DFT results

Compound  Symmetry  Theory  Result
hexagonal Ca2CuAuP2  P-6m2  r²SCAN  Fermi-level DOS projected onto Ca 3d orbitals (per eV per Ca atom) 0.16; Fermi-level DOS projected onto Cu 3d orbitals (per eV per Cu atom) 0.005; Fermi-level DOS projected onto Au 5d orbitals (per eV per Au atom) 0.014; Fermi-level DOS projected onto P 3p orbitals (per eV per P atom) 0.030
monoclinic SrAu2(SO4)4  C2/c  HSE  calculated smallest direct band-gap energy E_g,dir 3.56 eV; calculated E_g^SOC 3.58 eV; calculated smallest direct gap including spin–orbit coupling (SOC) 3.63 eV
monoclinic Ca4Al2Sn5  P2/m  r²SCAN  formation energy -0.49 eV/atom
monoclinic LiBiBr4  C2/m  r2SCAN+rVV10  hole effective mass along [001] 0.96 m0; hole effective mass perpendicular to the bc plane 2.4 m0; hole mass along the b-axis 2.9 m0